Calculated properties

[r²SCAN] cubic TaRuBe4 (#216): bulk modulus = 206 GPa
[r²SCAN] Y3Au4Zn2 (Amm2), (122) surface: specific surface energy = 1.18 J m⁻²